| compound | symmetry | functional | average DOS within approximately ±0.4 eV of the Fermi level [states/eV per atom] |
|---|---|---|---|
| HfSc$_{3}$Ta$_{4}$Ga$_{4}$ | I4mm | r2SCAN | 0.641 |